DFT-HSE06 predicts that an N vacancy with added F near the Si3N4/Si(001) interface (in the amorphous Si3N4, 0.3 Å away from interface 1) (remark: one site in one model; the defect moves or rebonds away from this site; includes a wider rearrangement of the stack; its depth differs with its charge; this method missed its lab check) has a (+1/0) charge transition level above the Si VBM of 0.55 eV.
DFT-r2SCAN gives an O vacancy with added F near the interface of SiO2 on the (001) surface of Si (model 3) (in the silicon, 0.3 Å away from interface 1) (remark: one site in one model; the same calculation in HSE06 missed its lab check) a (+1/-1) charge transition level above the Si VBM of 0.68 eV.